Simulation summary

| formula | symmetry | system | method | remark | result |
|---|---|---|---|---|---|
| a vacancy of Mo beside an adatom of H in free-standing monolayer 2H-MoSe2 | - | - | r2SCAN+rVV10 | such values missed their lab check | (1+/0) donor level above the valence band 0.08 eV; (1+/0) donor level below the conduction band 1.50 eV; vacuum-referenced (+1/0) charge transition level -5.50 eV; (0/1-) acceptor level above the valence band 0.92 eV; (0/1-) acceptor level below the conduction band 0.65 eV; vacuum-referenced (0/-1) charge transition level -4.66 eV |
| D019 ZrNi3 | P63/mmc | r2SCAN structure | r2SCAN + spin-orbit coupling | - | ρ₀λ product along a (constant mean free path approximation) 49.8 ×10⁻¹⁶ Ω m²; product of bulk resistivity and electron mean free path for current along c, with constant mean free path 18.4 ×10⁻¹⁶ Ω m²; resistivity-mean free path product ρλ in the constant-λ approximation (from the orientationally averaged conductivity) 31.8 ×10⁻¹⁶ Ω m² |
| Ni3Sn-type lanthanum trialuminide | - | r2SCAN structure | LAK | - | ρ₀λ product along a (constant mean free path approximation) 37.2 ×10⁻¹⁶ Ω m²; product of bulk resistivity and electron mean free path for current along c, with constant mean free path 13.0 ×10⁻¹⁶ Ω m²; resistivity-mean free path product ρλ in the constant-λ approximation (from the orientationally averaged conductivity) 22.9 ×10⁻¹⁶ Ω m² |
| ferroelectric lithium tantalate | - | C at the Li position (C_{Li}) | r²SCAN | - | QTAIM charge of the C atom with the defect in the +3 charge state 2.34 e; QTAIM charge of the C atom with the defect in the +1 charge state 1.22 e |